Calculated properties

At the r2SCAN ΔSCF on r2SCAN+rVV10 geometries level, a C atom (in C5H9N2, which has no bond to the surface; bonded to H and 2 N) of reacted 1,3-dimethylimidazol-2-ylidene (turned into C5H9N2 (with H from the slab, with no bond to the surface)) on (2×1)-reconstructed Si(100) surface with one Si–OH and one Si–H per dimer, all Si–OH on the same side of the row (adsorbed at an areal density of 0.85/nm²) (remark: other products may be lower; less sure, as electrons probably drifted into a level that the hole pulls down) shows a core-level C 1s binding energy (from the vacuum level of the adsorbate-free surface, calibrated to one measured line) of 291.92 eV.
According to r2SCAN+rVV10, monoclinic P21/c ZrO2 with 6.25% cation-site Y doping and 1.56% of O sites vacant for charge compensation (ε_xx = ε_yy = +3% referred to the polar phase's (001) plane, this phase's own lowest-energy orientation, one SQS realization, Zr30Y2O63) has an effective coordination number of Y of 6.7, a mean bond length of Y of 2.279 Å, an effective coordination number of Zr of 6.5, a mean bond length of Zr of 2.143 Å, an effective coordination number of O of 3.4 and a mean bond length of O of 2.151 Å.
According to HSE06 on r2SCAN geometries, a Zn atom (bonded to 4 O at 1.87 to 2.08 Å) in In-Zn-O in the amorphous phase (In:Zn at. ratio 5:1) (quenched, defect-free, sample ID 2) (remark: such values missed their lab check; a learned potential made the glass; the sign means little, as η is near 1) has a quadrupole coupling C_Q of ⁶⁷Zn of -24.8 MHz.
According to r2SCAN on r2SCAN+rVV10 geometries, the reaction Si-Si + NH3 → Si-NH2 + H-Si of one molecule with one Si-Si bond in hydrogenated amorphous silicon, with 10% H (modelled as H12Si108) (at one 2.33 Å bond picked as typical, with the attacked Si bonded to 4 Si, and the leaving Si to 4 Si at angles of 98°, 99° and 102° to the bond) (remark: the same calculation in r2SCAN+rVV10 missed its lab check on reaction energies; a learned potential made the glass; other bonds change too; some cells of the glass have a lower form) has a reaction energy (from the free gas and the empty glass, negative if favourable) of 1.68 eV.
At the scalar-relativistic MP2 level, a single gas-phase pair of neutral Ne and I atoms (state: lowest found, energy reference: free atoms) (remark: not checked against measurements) shows an interaction energy (3 Å apart) of 0.040 eV.
According to DFT-HSE06, O on S's site beside O on S's site across the layer in free-standing monolayer 2H-MoS2 has a most stable charge with Fermi level in mid gap of 0.00 e and an only stable charge of 0.00 e.
According to HSE06 on r2SCAN+rVV10 geometries, a 5-layer stack of WS2 in AbA BaB CbC BcB CbC stacking (stacking order: bottom → top, anions: uppercase) (remark: not checked against measurements) has a calculated band gap of 1.69 eV.
According to ωB97M-V//ωB97X-D3(BJ), the gas-phase dissociation ZnH(SMe) → ZnH + SMe (remark: not checked against measurements) has a bond dissociation energy at 0 K of 3.35 eV.
According to r2SCAN with HSE06 band edges, the argon interstitial (Ar_i) in hexagonal La2O3 (best-case growth conditions for incorporation, μ_Ar = 0 eV with the elemental standard state as zero) (remark: a lower state may be missing; the guest may have taken a host atom's site; not checked against measurements) has a formation energy with Fermi level at valence band top (charge +2) of 1.64 eV.
According to r2SCAN+rVV10//rev-vdW-DF2, the conversion of Si3H8* + Cl* into SiH3SiH2SiH2* + HCl* on the Si-terminated PtSi(011) slab (bulk cell with b < a < c) (remark: the same calculation in rev-vdW-DF2 missed its lab check) has an activation barrier from the separately adsorbed reactants of 1.31 eV.
At the DFT (LDA) level, a SrHfO3-based perovskite alloy with 1 Y on the Hf sublattice and 1 F on the O sublattice per 8 formula units (lowest-energy config. found, stress = 0, SG P1, pseudocubic a ≤ b ≤ c, single domain, 0 K, const. strain) (remark: not checked against measurements) shows a permittivity between fields of ±1 MV/cm (along a) of 29.9, a polarization induced by 1 MV/cm (along a, in the stiffer sense) of 2.55 μC/cm², an energy density stored at 1 MV/cm (along a, in the stiffer sense) of 1.28 J/cm³, a polarization induced by 1 MV/cm (along a, in the softer sense) of 2.56 μC/cm² and an energy density stored at 1 MV/cm (along a, in the softer sense) of 1.28 J/cm³.
At the r2SCAN with semicore states level, an O atom (bonded to 2 In and 1 Ga at 1.84 to 2.24 Å) in In-Ga-O in the amorphous phase (In:Ga at. ratio 2:1) (quenched, defect-free, sample ID 1) (remark: such values missed their lab check; a learned potential made the glass) shows a quadrupole coupling C_Q of ¹⁷O of 4.35 MHz.